First-principles data

C5H5BrClN (#29), at 2 gigapascals / DFT (r2SCAN) / mean electron mass: 2.66 m_e
ordered AlP0.5As0.5 (#31), uniaxial strain ε = -1.2% along [010] / PBEsol+D3(BJ) / mean electron mass: 0.32 m_e
Ag4La3SbO4S4 (I4mm) / MS2 / mean electron mass: 0.67 m_e
InSe (#12), under biaxial strain of -0.5% in the (100) plane / rVV10 (remark: doubtful: it relaxed to a cell whose proportions differ from the given one's by over 8%) / mean electron mass: 0.21 m_e; vs lab value: unstrained InSe (phase not stated): electron mass 0.143 m_e
2H-BaNiO3 / hybrid DFT (HSE06) (remark: doubtful) / mean electron mass: 1.34 m_e
Ag2AlF5 (#71) / DFT (PBEsol) / mean electron mass: 0.54 m_e
corundum-type Mg4Ta2O9 (#165) / DFT (r2SCAN) / mean electron mass: 1.27 m_e
ordered Ba0.8Ca0.2O (#87) / hybrid DFT (HSE06) (remark: doubtful) / mean electron mass: 0.54 m_e
CsGeO6Cl (#149) / DFT (LDA) / mean electron mass: 0.67 m_e
CsOsF6 (#166) / rSCAN (remark: doubtful) / mean electron mass: 5.67 m_e
Cu2SiSe3 (#36) / SCAN / mean electron mass: 0.12 m_e
GaAl6NAs6 (#8) / DFT (PBEsol) (remark: doubtful: the gap is so narrow that the bands may be inverted) / mean electron mass: 0.10 m_e
YSc3O6 (#148) / WC / mean electron mass: 1.40 m_e
ordered Ba0.5Sr0.5PbZnN2 (#38) / TM / mean electron mass: 0.23 m_e
C20H10Br8O4 (#2) / rVV10 (remark: doubtful) / mean electron mass: 2.19 m_e
cotunnite (PbCl2) (Pnma), +2.25% shear strain between [010] and [100] / mTASK / mean electron mass: 0.90 m_e